Simulation summary

Hf2Cd (I4/mmm)
functional: PET-OMAD-S (machine-learned potential)
elastic tensor component C44: 59.94 GPa
Poisson's ratio ν_H in the Hill approximation: 0.290
polycrystalline longitudinal elastic wave velocity v_l: 3.327 km s⁻¹
polycrystalline transverse sound velocity: 1.808 km s⁻¹
θ_D^el: 217.9 K